| crystal | system | method | remark | isotropic As-75 hyperfine coupling constant of the atom with the largest spin density, charge state +1 [MHz] |
|---|---|---|---|---|
| normal As-As bond with 2 extra F atoms near the Al2O3/In0.5Ga0.5As(001) interface with As termination | 1.2 Å into the In0.5Ga0.5As from interface 1, the upper As-terminated (001) face of In0.5Ga0.5As against Al2O3 | DFT-HSE06 | one site in one model; the passivant doesn't stay bonded at the defect; this method missed its lab check | 780.1 |